Calculated properties

Within HSE06 + spin-orbit coupling, electrons in BaSr2AsN (P4/mmm) is found to have a maximum PF/τ at room temperature with a Seebeck coefficient of at least 100 μV/K in magnitude of 3.4 ×10¹⁰ W/(m K² s).

Holes in Na2GeS3 (P21/c) was studied in HSE06 + spin-orbit coupling, where its (S²σ/τ)_max at room temperature equals 5.2 ×10¹⁰ W/(m K² s), its (S²σ/τ)_max at T = 600 K equals 10 ×10¹⁰ W/(m K² s) and its (S²σ/τ)_max at T = 900 K equals 13 ×10¹⁰ W/(m K² s).

Free holes in Sr3As4 (Fdd2) was studied in HSE06 + spin-orbit coupling, where its (S²σ/τ)_max at room temperature equals 11 ×10¹⁰ W/(m K² s), its (S²σ/τ)_max at T = 600 K equals 19 ×10¹⁰ W/(m K² s) and its (S²σ/τ)_max at T = 900 K equals 27 ×10¹⁰ W/(m K² s).

Within r2SCAN + spin-orbit coupling, mobile electrons in Li3AuS2 (Ibam) is found to have a (S²σ/τ)_max at room temperature of 5.4 ×10¹⁰ W/(m K² s), a (S²σ/τ)_max at T = 600 K of 15 ×10¹⁰ W/(m K² s) and a (S²σ/τ)_max at T = 900 K of 25 ×10¹⁰ W/(m K² s).

Free holes in BaAg2SiSeS3 (P1) was studied in r2SCAN + spin-orbit coupling, where its (S²σ/τ)_max at room temperature equals 2.8 ×10¹⁰ W/(m K² s), its (S²σ/τ)_max at T = 600 K equals 7.7 ×10¹⁰ W/(m K² s) and its (S²σ/τ)_max at T = 900 K equals 14 ×10¹⁰ W/(m K² s).

Within HSE06 + spin-orbit coupling, free holes in SrGa2As2 (P2/m) is found to have a (S²σ/τ)_max at room temperature of 4.1 ×10¹⁰ W/(m K² s), a (S²σ/τ)_max at T = 600 K of 9.0 ×10¹⁰ W/(m K² s) and a (S²σ/τ)_max at T = 900 K of 13 ×10¹⁰ W/(m K² s).

Within r2SCAN + spin-orbit coupling, electrons in trigonal Te (P3121) (remark: The undoped crystal's own electrons and holes change the coefficient by 10 μV/K or more up to 10¹⁹ per cm³ at 600 K and up to 10²⁰ at 900 K, and the second set's often at heavier doping and lower temperature too. Those values, of which some even have their sign reversed, hang on the gap, and on giving electrons and holes the same relaxation time. r2SCAN usually makes a gap too narrow. HSE06 gives these bands a gap of 0.37 eV) is found to have a maximum PF/τ at room temperature with a Seebeck coefficient of at least 100 μV/K in magnitude of 36 ×10¹⁰ W/(m K² s).

Within HSE06 + spin-orbit coupling, mobile electrons in Sr2SnSbP (P2_1/m) is found to have a (S²σ/τ)_max at room temperature of 10 ×10¹⁰ W/(m K² s), a (S²σ/τ)_max at T = 600 K of 27 ×10¹⁰ W/(m K² s) and a (S²σ/τ)_max at T = 900 K of 42 ×10¹⁰ W/(m K² s).

Free holes in strontium metatantalate (SrTa2O6) (Pnma) was studied in r2SCAN + spin-orbit coupling (remark: The holes are so heavy that they may hop rather than move in bands, which the calculation assumes), where its (S²σ/τ)_max at room temperature equals 12 ×10¹⁰ W/(m K² s), its (S²σ/τ)_max at T = 600 K equals 13 ×10¹⁰ W/(m K² s) and its (S²σ/τ)_max at T = 900 K equals 14 ×10¹⁰ W/(m K² s).

Free holes in Lu3AlO6 (R-3) was studied in r2SCAN + spin-orbit coupling (remark: The holes are so heavy that they may hop rather than move in bands, which the calculation assumes), where its (S²σ/τ)_max at room temperature equals 9.1 ×10¹⁰ W/(m K² s), its (S²σ/τ)_max at T = 600 K equals 10 ×10¹⁰ W/(m K² s) and its (S²σ/τ)_max at T = 900 K equals 10 ×10¹⁰ W/(m K² s).

Free holes in YCuS2 (P2_12_12_1) was studied in HSE06 + spin-orbit coupling, where its maximum PF/τ at room temperature with a Seebeck coefficient of at least 100 μV/K in magnitude equals 8.4 ×10¹⁰ W/(m K² s).

Mobile electrons in Ba2GaSbO (P2_1/m) was studied in HSE06 + spin-orbit coupling, where its (S²σ/τ)_max at room temperature equals 7.3 ×10¹⁰ W/(m K² s), its (S²σ/τ)_max at T = 600 K equals 22 ×10¹⁰ W/(m K² s) and its (S²σ/τ)_max at T = 900 K equals 33 ×10¹⁰ W/(m K² s).